Simulation summary

With rev-vdW-DF2//r2SCAN+rVV10, we obtain for the reaction Sn* + 4 F* + 3 CH3OH(g) → Sn vacancy + SnF(OCH3)3(g) + 3 HF(g) at a top Sn atom (originally bonded to 6 F) on SnF4(001) (1.65 nm² cell) (remark: r2SCAN+rVV10 missed its lab check on which materials etch) an energy of the overall reaction per atom removed of 4.01 eV.

Calculations on the reaction Zr* + 4 F* + 4 Htfac(g) → Zr(tfac)4(g) + 4 HF(g) (tfac = trifluoroacetylacetonate) at the added Zr atom (originally bonded to 6 F) on β-ZrF4(100) with one added ZrF4 unit (1.54 nm² cell) with r2SCAN+rVV10 (remark: this method missed its lab check on which materials etch) yield an energy of the overall reaction per atom removed of 1.76 eV.